Computed values

Within CHGNet 0.3.0 (machine-learned potential), a tetragonal SrCo₂As₂(101) slab (space group I4/mmm, no. 139) (7.5 Å thick film) is found to have a surface energy σ of 0.66 J m⁻². The (0001) surface of corundum-type Ti2O3 (space group R-3c) (4.6 Å film) was studied in DFT-PBE, where its WF equals 3.28 eV. Experimentally, Ti2O3 (R-3c) has a work function of 3.9 eV (single crystal, (10-12) face, UHV cleaved). a tetragonal TiReFeCo(110) slab (space group P4mm, no. 99) (8.3 Å thick film) was studied in PET-OMat-S (machine-learned potential), where its surface energy σ equals 2.27 J m⁻². Within PBE+D3(BJ), monoclinic Sb₄Se₃SI₄ (space group Pm, no. 6) is found to have a ΔH_f of -0.49 eV per atom.